First-principles data

* YPd2In2 [P4/nmm]: r2SCAN meta-GGA ωp 4.46 eV, RMS Fermi velocity 5.77 ×10⁵ m/s, electrical resistivity times electron MFP 14.9 ×10⁻¹⁶ Ω m², plasma frequency along the direction where it is lowest 2.98 eV, maximum Drude plasma frequency 5.04 eV, figure of merit ρλ along the optimal transport axis 11.6 ×10⁻¹⁶ Ω m²
* Ba₂CdRuO₆ [C2/m, monoclinic]: r2SCAN meta-GGA ωp 1.10 eV, RMS Fermi velocity 0.86 ×10⁵ m/s, electrical resistivity times electron MFP 40.0 ×10⁻¹⁶ Ω m², plasma frequency along the direction where it is lowest 1.07 eV, maximum Drude plasma frequency 1.12 eV, figure of merit ρλ along the optimal transport axis 39.3 ×10⁻¹⁶ Ω m²
* Co₂HfSi [Fm3̄m, cubic]: r2SCAN meta-GGA ωp 3.20 eV, RMS Fermi velocity 5.48 ×10⁵ m/s, electrical resistivity times electron MFP 26.8 ×10⁻¹⁶ Ω m², spin polarization of the current 100 %
* ZrRh₄Zn₂Sn [P4/mmm, tetragonal]: r2SCAN meta-GGA ωp 3.28 eV, RMS Fermi velocity 5.69 ×10⁵ m/s, electrical resistivity times electron MFP 28.0 ×10⁻¹⁶ Ω m², plasma frequency along the direction where it is lowest 3.11 eV, maximum Drude plasma frequency 3.59 eV, figure of merit ρλ along the optimal transport axis 19.6 ×10⁻¹⁶ Ω m²
* Ta₃CoRu₂ [Cmmm, orthorhombic]: r2SCAN meta-GGA ωp 3.46 eV, RMS Fermi velocity 3.15 ×10⁵ m/s, electrical resistivity times electron MFP 14.1 ×10⁻¹⁶ Ω m², plasma frequency along the direction where it is lowest 2.62 eV, maximum Drude plasma frequency 3.83 eV, figure of merit ρλ along the optimal transport axis 11.3 ×10⁻¹⁶ Ω m²
* TaCuZn [I4mm, tetragonal]: r2SCAN meta-GGA ωp 6.03 eV, RMS Fermi velocity 6.55 ×10⁵ m/s, electrical resistivity times electron MFP 9.13 ×10⁻¹⁶ Ω m², plasma frequency along the direction where it is lowest 4.73 eV, maximum Drude plasma frequency 6.59 eV, figure of merit ρλ along the optimal transport axis 7.51 ×10⁻¹⁶ Ω m²
* RuPt [R-3m]: r2SCAN meta-GGA ωp 7.74 eV, RMS Fermi velocity 6.21 ×10⁵ m/s, electrical resistivity times electron MFP 5.37 ×10⁻¹⁶ Ω m², plasma frequency along the direction where it is lowest 4.86 eV, maximum Drude plasma frequency 8.83 eV, figure of merit ρλ along the optimal transport axis 4.09 ×10⁻¹⁶ Ω m²
* Zr₅ZnGe₃ [P6₃/mcm, hexagonal]: r2SCAN meta-GGA ωp 3.05 eV, RMS Fermi velocity 3.27 ×10⁵ m/s, electrical resistivity times electron MFP 18.6 ×10⁻¹⁶ Ω m², plasma frequency along the direction where it is lowest 2.17 eV, maximum Drude plasma frequency 4.31 eV, figure of merit ρλ along the optimal transport axis 9.97 ×10⁻¹⁶ Ω m²
* MgTaPt2 [Pmm2]: r2SCAN meta-GGA ωp 5.35 eV, RMS Fermi velocity 5.63 ×10⁵ m/s, electrical resistivity times electron MFP 10.5 ×10⁻¹⁶ Ω m², plasma frequency along the direction where it is lowest 4.88 eV, maximum Drude plasma frequency 6.15 eV, figure of merit ρλ along the optimal transport axis 8.20 ×10⁻¹⁶ Ω m²
* Co₃S₈ [R3̄, rhombohedral]: r2SCAN meta-GGA ωp 1.37 eV, RMS Fermi velocity 2.50 ×10⁵ m/s, electrical resistivity times electron MFP 70.8 ×10⁻¹⁶ Ω m², plasma frequency along the direction where it is lowest 1.11 eV, maximum Drude plasma frequency 1.49 eV, figure of merit ρλ along the optimal transport axis 61.4 ×10⁻¹⁶ Ω m²
* ordered Mg₀.₅Zn₁.₅Cu [Cmcm, orthorhombic]: r2SCAN meta-GGA ωp 6.73 eV, RMS Fermi velocity 9.76 ×10⁵ m/s, electrical resistivity times electron MFP 11.3 ×10⁻¹⁶ Ω m², plasma frequency along the direction where it is lowest 5.73 eV, maximum Drude plasma frequency 7.60 eV, figure of merit ρλ along the optimal transport axis 9.29 ×10⁻¹⁶ Ω m²
* CsK₂Pt₃P₂ [R3̄m, rhombohedral]: r2SCAN+rVV10 ωp 2.55 eV, RMS Fermi velocity 3.06 ×10⁵ m/s, electrical resistivity times electron MFP 26.1 ×10⁻¹⁶ Ω m², plasma frequency along the direction where it is lowest 1.50 eV, maximum Drude plasma frequency 2.94 eV, figure of merit ρλ along the optimal transport axis 21.1 ×10⁻¹⁶ Ω m²
* Pd₄Cu₃Ga₂ [P3̄m1, trigonal]: r2SCAN meta-GGA ωp 5.90 eV, RMS Fermi velocity 9.73 ×10⁵ m/s, electrical resistivity times electron MFP 14.0 ×10⁻¹⁶ Ω m², plasma frequency along the direction where it is lowest 3.85 eV, maximum Drude plasma frequency 6.69 eV, figure of merit ρλ along the optimal transport axis 10.9 ×10⁻¹⁶ Ω m²
* K₂CdTl₃ [Cm, monoclinic]: r2SCAN meta-GGA ωp 2.40 eV, RMS Fermi velocity 4.61 ×10⁵ m/s, electrical resistivity times electron MFP 41.0 ×10⁻¹⁶ Ω m², plasma frequency along the direction where it is lowest 1.84 eV, maximum Drude plasma frequency 2.85 eV, figure of merit ρλ along the optimal transport axis 30.6 ×10⁻¹⁶ Ω m²
* CoGe [P63/mmc]: r2SCAN meta-GGA ωp 5.74 eV, RMS Fermi velocity 5.60 ×10⁵ m/s, electrical resistivity times electron MFP 8.68 ×10⁻¹⁶ Ω m², plasma frequency along the direction where it is lowest 4.46 eV, maximum Drude plasma frequency 6.29 eV, figure of merit ρλ along the optimal transport axis 7.40 ×10⁻¹⁶ Ω m²
* PrMg₂Ni₉ [R3̄m, rhombohedral]: r2SCAN meta-GGA ωp 3.23 eV, RMS Fermi velocity 2.81 ×10⁵ m/s, electrical resistivity times electron MFP 15.1 ×10⁻¹⁶ Ω m², plasma frequency along the direction where it is lowest 2.92 eV, maximum Drude plasma frequency 3.38 eV, figure of merit ρλ along the optimal transport axis 14.1 ×10⁻¹⁶ Ω m²
* Ag₃GaAl₃ [P6₃/m, hexagonal]: r2SCAN meta-GGA ωp 5.64 eV, RMS Fermi velocity 7.42 ×10⁵ m/s, electrical resistivity times electron MFP 12.5 ×10⁻¹⁶ Ω m², plasma frequency along the direction where it is lowest 4.94 eV, maximum Drude plasma frequency 6.84 eV, figure of merit ρλ along the optimal transport axis 9.37 ×10⁻¹⁶ Ω m²
* Ti₂GeN [R3̄m, rhombohedral]: r2SCAN meta-GGA ωp 5.31 eV, RMS Fermi velocity 5.21 ×10⁵ m/s, electrical resistivity times electron MFP 10.1 ×10⁻¹⁶ Ω m², plasma frequency along the direction where it is lowest 4.08 eV, maximum Drude plasma frequency 5.83 eV, figure of merit ρλ along the optimal transport axis 8.52 ×10⁻¹⁶ Ω m²
* HfNiAuAl [P3̄m1, trigonal]: r2SCAN meta-GGA ωp 3.47 eV, RMS Fermi velocity 4.17 ×10⁵ m/s, electrical resistivity times electron MFP 18.6 ×10⁻¹⁶ Ω m², plasma frequency along the direction where it is lowest 2.31 eV, maximum Drude plasma frequency 3.92 eV, figure of merit ρλ along the optimal transport axis 15.5 ×10⁻¹⁶ Ω m²
* B2 PdCu: r2SCAN meta-GGA ωp 5.86 eV, RMS Fermi velocity 5.34 ×10⁵ m/s, electrical resistivity times electron MFP 9.78 ×10⁻¹⁶ Ω m²
* Ca₃Pd₂Pt₇ [R3̄m, rhombohedral]: r2SCAN meta-GGA ωp 3.78 eV, RMS Fermi velocity 4.60 ×10⁵ m/s, electrical resistivity times electron MFP 17.3 ×10⁻¹⁶ Ω m², plasma frequency along the direction where it is lowest 1.95 eV, maximum Drude plasma frequency 4.42 eV, figure of merit ρλ along the optimal transport axis 13.0 ×10⁻¹⁶ Ω m²
* VFe₄Rh [F4̄3m, cubic]: r2SCAN meta-GGA ωp 3.24 eV, RMS Fermi velocity 2.00 ×10⁵ m/s, electrical resistivity times electron MFP 13.7 ×10⁻¹⁶ Ω m², spin polarization of the current 40 %
* Pd₈AsTe₂ [C2/m, monoclinic]: r2SCAN meta-GGA ωp 3.72 eV, RMS Fermi velocity 5.00 ×10⁵ m/s, electrical resistivity times electron MFP 18.9 ×10⁻¹⁶ Ω m², plasma frequency along the direction where it is lowest 2.59 eV, maximum Drude plasma frequency 4.31 eV, figure of merit ρλ along the optimal transport axis 14.7 ×10⁻¹⁶ Ω m²
* Ca₂Zn₃Al₄Sn [P4̄m2, tetragonal]: r2SCAN meta-GGA ωp 4.69 eV, RMS Fermi velocity 9.10 ×10⁵ m/s, electrical resistivity times electron MFP 21.8 ×10⁻¹⁶ Ω m², plasma frequency along the direction where it is lowest 2.03 eV, maximum Drude plasma frequency 5.56 eV, figure of merit ρλ along the optimal transport axis 15.8 ×10⁻¹⁶ Ω m²
* La₂Ru₂Si₂C [C2/m, monoclinic]: r2SCAN meta-GGA ωp 2.58 eV, RMS Fermi velocity 3.60 ×10⁵ m/s, electrical resistivity times electron MFP 28.2 ×10⁻¹⁶ Ω m², plasma frequency along the direction where it is lowest 1.96 eV, maximum Drude plasma frequency 2.92 eV, figure of merit ρλ along the optimal transport axis 22.7 ×10⁻¹⁶ Ω m²
* Ti₅Fe₄Ir [P4/mmm, tetragonal]: r2SCAN meta-GGA ωp 4.15 eV, RMS Fermi velocity 4.12 ×10⁵ m/s, electrical resistivity times electron MFP 13.1 ×10⁻¹⁶ Ω m², plasma frequency along the direction where it is lowest 3.98 eV, maximum Drude plasma frequency 4.23 eV, figure of merit ρλ along the optimal transport axis 12.1 ×10⁻¹⁶ Ω m²
* Zr₃MnIr₂ [Cmmm, orthorhombic]: r2SCAN meta-GGA ωp 4.21 eV, RMS Fermi velocity 3.78 ×10⁵ m/s, electrical resistivity times electron MFP 11.6 ×10⁻¹⁶ Ω m², plasma frequency along the direction where it is lowest 4.12 eV, maximum Drude plasma frequency 4.34 eV, figure of merit ρλ along the optimal transport axis 10.7 ×10⁻¹⁶ Ω m²
* MgZr₄Ir₅ [P4/mmm, tetragonal]: r2SCAN meta-GGA ωp 5.22 eV, RMS Fermi velocity 5.77 ×10⁵ m/s, electrical resistivity times electron MFP 10.7 ×10⁻¹⁶ Ω m², plasma frequency along the direction where it is lowest 1.68 eV, maximum Drude plasma frequency 6.28 eV, figure of merit ρλ along the optimal transport axis 7.43 ×10⁻¹⁶ Ω m²
* Sr₃IrZn₃ [C2/m, monoclinic]: r2SCAN meta-GGA ωp 2.71 eV, RMS Fermi velocity 3.51 ×10⁵ m/s, electrical resistivity times electron MFP 26.9 ×10⁻¹⁶ Ω m², plasma frequency along the direction where it is lowest 2.11 eV, maximum Drude plasma frequency 3.25 eV, figure of merit ρλ along the optimal transport axis 20.1 ×10⁻¹⁶ Ω m²
* Ag2CuTeS4 [I-4]: r2SCAN meta-GGA ωp 1.71 eV, RMS Fermi velocity 2.14 ×10⁵ m/s, electrical resistivity times electron MFP 38.5 ×10⁻¹⁶ Ω m², plasma frequency along the direction where it is lowest 1.36 eV, maximum Drude plasma frequency 1.86 eV, figure of merit ρλ along the optimal transport axis 31.3 ×10⁻¹⁶ Ω m²
* Mg₄In₅ [I4/mmm, tetragonal]: r2SCAN meta-GGA ωp 7.15 eV, RMS Fermi velocity 11.1 ×10⁵ m/s, electrical resistivity times electron MFP 11.4 ×10⁻¹⁶ Ω m², plasma frequency along the direction where it is lowest 7.04 eV, maximum Drude plasma frequency 7.20 eV, figure of merit ρλ along the optimal transport axis 11.3 ×10⁻¹⁶ Ω m²
* Zr₂TiSn [P4/mmm, tetragonal]: r2SCAN meta-GGA ωp 3.13 eV, RMS Fermi velocity 2.99 ×10⁵ m/s, electrical resistivity times electron MFP 16.0 ×10⁻¹⁶ Ω m², plasma frequency along the direction where it is lowest 2.30 eV, maximum Drude plasma frequency 3.47 eV, figure of merit ρλ along the optimal transport axis 13.4 ×10⁻¹⁶ Ω m²